Calculated properties

[RPBE//rev-vdW-DF2] reaction Al(CH3)2Cl* → Al(CH3)Cl* + CH3* on Al-terminated RuAl(100) precovered with 2.5 (EtCp) per nm², A = 1.61 nm² (remark: the barrier may be too high, as the path starts above the reactants' lowest state; the saddle has no imaginary mode on a rigid slab; the layer rearranges into a higher form than its reference, and a lower one may exist; the search may have missed a lower arrangement of the layer): energy of the transition state relative to the gas-phase reactant = 2.14 eV
[transition-state theory on RPBE//r2SCAN+rVV10] Si(110) surface with each topmost Si atom bonded to one H atom, etch step (*Si)(*SiH)2Si(OCH3) + HCl(g) → (*Si)(*SiH)SiCl(OCH3) + *SiH2 (HCl breaking the Si-Si chain bond), in-plane cell area of 1.25 nm² (remark: r2SCAN+rVV10 missed its lab check on barriers): log10 of the rate of crossing the barrier in s⁻¹ (from the gas at 1 Torr, per free site, 25 °C) = -27.5, log10 of the rate of crossing the barrier in s⁻¹ (from the gas at 1 Torr, per free site, 250 °C) = -14.4, log10 of the rate of crossing the barrier in s⁻¹ (from the gas at 1 Torr, per free site, 600 °C) = -7.3
[optB86b-vdW on r2SCAN geometries] titanium silicon carbide in P6_3/mmc, no. 194, Ca diffusing by the vacancy mechanism, substituting for Si, as a complex with a vacant Si site (remark: the same calculation in r2SCAN missed its lab check; diffusion in real samples may be far faster): activation energy of diffusion with equilibrium vacancies (against bulk Si) = 3.32 eV
[HSE06] zincblende Si0.5Ge0.5, Hg atom occupying a Si lattice site (Hg_Si), an ordered alloy, charge +1, spin 3/2, about Td symmetry, nucleus: Si with 4 Ge at 2.40 Å, 6.8 Å from the atom with the most spin, mean of 12 alike, the lower in isotropic coupling's size of 2 such (remark: the ground state is unsure; probably depends on the cell's size; sensitive to the k-mesh): net spin on the atom (in its Voronoi cell) = 0.002 electrons, net p spin on the atom (in its PAW sphere) = 0.001 electrons
[HSE06] O vacancy plus H close to the interface between orthorhombic-phase Hf0.5Zr0.5O2(100) and amorphous Al2O3, distance from interface 1 into the amorphous Al2O3: 0.0 Å (remark: one site in one model; shallow levels aren't counted; the passivant doesn't stay bonded at the defect; its depth differs with its charge): stable charge with the Fermi level at the VBM of orthorhombic Hf0.5Zr0.5O2 = 3 e, stable charge with the Fermi level at the CBM of orthorhombic Hf0.5Zr0.5O2 = -1 e
[r2SCAN+rVV10] Sr-doped polar orthorhombic (Pca2_1) Hf0.5Zr0.5O2 with Sr on 3.12% of cation sites, compensating vacancies on 1.56% and uncompensated vacancies on 3.12% of the O sites, unstressed, one Zr16Hf15SrO61 special quasi-random structure, single-domain, long axis labelled 1, positive 3 along the polarization relative to the fluorite parent phase (remark: not checked against measurements): piezoelectric constant d33 = -2.5 pm/V, piezoelectric constant d31 = -1.1 pm/V, piezoelectric constant d32 = -2.4 pm/V, piezoelectric constant d15 = 0.0 pm/V, piezoelectric constant d24 = 8.7 pm/V, piezoelectric constant d33,f of a clamped film (along c) = -3.68 pm/V
[r²SCAN] molybdenum monocarbide in P-6m2, no. 187, single additional Ta atom, in a Mo site, the original Mo pushed off it: Bader charge of Ta = 1.81 e, magnetic moment of Ta = 0 μB, relaxation volume = 20.9 Å³, shortest Ta-C distance = 2.20 Å, shortest Ta-Mo distance = 2.82 Å
[LAK on r2SCAN+rVV10 geometries] γ-InSe (R3m) doped with P on 3.12% of the Se sites (5.3×10²⁰ cm⁻³), no SOC, bulk layered, periodic neutral dopants at the undoped r2SCAN+rVV10 lattice constants, 3m site beside 3 In, lower half of the layer in z (remark: the same calculation in HSE06 missed its lab check; another form is close in energy, and other methods may prefer it): rise of the absorption edge = 0.483 eV, optical effective mass of the holes = 0.571 m_e, unscreened plasma energy = 1.13 eV
[rev-vdW-DF2] HCOOH* → CHOH* + O* on Ir(211) precovered with 1.8 CH2CHCH2/nm², A = 1.09 nm² (remark: this method missed its lab check on clean surfaces' barriers; any barrier to entering the layer is left out): energy of the transition state relative to the gas-phase reactant = -0.38 eV
[LC-ωPBE-D3(BJ)/SMD//B3LYP-D4] Si-N bond breaking by F⁻(aq) in SiCN modeled as a SiF3-N(CH3)2 cluster, associative pathway, 3 additional explicit waters, etchant concentration 1 mol/L (remark: this method missed its lab check; rough, as its top isn't a saddle; ωB97M-V's Si-N barriers are far below those from measured etch rates): Gibbs energy barrier at 25 °C (largest rise from the reactants or any minimum reached first) = 42.6 kJ/mol, log10 of the Eyring rate per bond in s⁻¹ (25 °C, 1 mol/L of etchant) = 5.3
[optB88-vdW on rev-vdW-DF2 geometries] bare rutile SnO2(110), ordered monolayer of the alcohol C12H26O (R-OH → RO* + H*, R = dodecyl, H* on a surface anion), 2.33 molecules per nm², 1 per cell (remark: not checked against measurements; sensitive to the slab's thickness): reaction energy per molecule (from the uncoated surface and the gas, negative if favourable) = -3.20 eV
[r2SCAN+rVV10] substrate-free film of 6 cation layers cut parallel to (10-10) from a wurtzite-type ZnO crystal (P63mc), 2×1, bare, 1 Be for Zn per cell (34 Å²), dopants in the topmost cation layer (remark: this method missed its lab check): segregation energy from the film's middle (negative if favorable) = -0.337 eV per Be